{"formula": "a-Si₃N₄ with 4.3 NH₂/nm² and 4.3 NH/nm²", "case": "reaction [C4H10O3Si]H* + HfCp(NMe2)3 → [C4H10O3Si]Hf(C5H5)(NMe2)2* + HNMe2 (HfCp(NMe2)3 = (cyclopentadienyl)tris(dimethylamido)hafnium) at a full inhibitor layer of butyltrihydroxysilane (bound by Si(nBu)(OH)3 + NH2* → SiC4H11O3* + NH3; 3.4 per nm²), less one molecule per cell,, 1.16 nm² cell, gas at 10 Pa", "xc": "transition-state theory on optB88-vdW//r2SCAN+rVV10", "remark": "not checked against measurements; its edge-sharing tetrahedra may be unusually reactive; one patch of a glass that a learned potential made; the reference layer relaxed to a lower form; the slab has a lower form; with estimated vibrations", "Arrhenius activation energy referenced to the adsorbed state at 250 °C [eV]": 0.09, "log10 of the rate constant from the adsorbed state in s⁻¹ at 250 °C": 10.3, "log10 of the rate constant of the reverse reaction in s⁻¹ at 250 °C": 8.2, "log10 of the reaction probability per surface collision at 250 °C": 0.0}